Computed values

| Formula | Space group | Case | Method | Remark | Result |
|---|---|---|---|---|---|
| InGaS2 | P3m1, No. 156 | - | LDA | - | reciprocal of the direction-averaged inverse hole effective mass 0.253 m0 |
| SnWO5 | I4mm, No. 107 | keeping the TiWO5 lattice | PBE | doubtful | reciprocal of the direction-averaged inverse hole effective mass 1.464 m0 |
| Hf2ZrO6 | P-3m1, No. 164 | - | r²SCAN+rVV10 | - | reciprocal of the direction-averaged inverse hole effective mass 0.709 m0 |
| MgZnSc4Se8 | F-43m, No. 216 | (001) biaxial strain, ε = -2% | PBEsol | - | reciprocal of the direction-averaged inverse hole effective mass 0.327 m0; elastic strain energy 4.327 meV/atom; average in-plane stress (σxx + σyy)/2 (tensile > 0) -1.435 GPa |
| AuCu3O2 | R-3m, No. 166 | 2.5 GPa | BLYP | - | reciprocal of the direction-averaged inverse hole effective mass 0.407 m0 |
| X1-Lu2SiO5 | - | (001) biaxial strain, ε = -0.75% | PBE | - | reciprocal of the direction-averaged inverse hole effective mass 2.109 m0; elastic strain energy 1.515 meV/atom; average in-plane stress (σxx + σyy)/2 (tensile > 0) -2.419 GPa |
| ZnHfO3 | R3c, No. 161 | - | PBE | doubtful | reciprocal of the direction-averaged inverse hole effective mass 2.948 m0 |
| TiSiC2 | P3m1 | - | revPBE | - | reciprocal of the direction-averaged inverse hole effective mass 0.344 m0 |
| Pb2ZrTiO6 | Pmm2, No. 25 | - | mBJ | - | reciprocal of the direction-averaged inverse hole effective mass 0.682 m0 |
| Li2TaNbO6 | C2, No. 5 | +3% strain applied along the [001] axis | rSCAN | doubtful | reciprocal of the direction-averaged inverse hole effective mass 1.635 m0 |
| MgSbF5 | P21/c, No. 14 | biaxially strained by +1.6% in the (010) plane, cell otherwise fixed | PBE | - | reciprocal of the direction-averaged inverse hole effective mass 3.342 m0; elastic strain energy 1.140 meV/atom; average in-plane stress (σxx + σyy)/2 (tensile > 0) 1.366 GPa |
| InGa2P3 | Cm | +0.75% uniaxial strain along [100] | LDA | - | reciprocal of the direction-averaged inverse hole effective mass 0.215 m0; elastic strain energy 0.410 meV/atom; tension-positive uniaxial stress 0.889 GPa |
| ScGaO3 | P63/mmc, No. 194 | - | LDA | - | reciprocal of the direction-averaged inverse hole effective mass 1.046 m0 |
| ZrPCl | P-4m2, No. 115 | 0.5 GPa | PBEsol | - | reciprocal of the direction-averaged inverse hole effective mass 0.891 m0 |
| YAgSTe | Pmm2, No. 25 | - | GLLB-SC | - | reciprocal of the direction-averaged inverse hole effective mass 0.627 m0 |
| WMoS3Se | Cm, No. 8 | (100) biaxial strain, ε = -3% | PBE+D3(BJ) | - | reciprocal of the direction-averaged inverse hole effective mass 0.953 m0; elastic strain energy 29.73 meV/atom; average in-plane stress (σxx + σyy)/2 (tensile > 0) -9.170 GPa |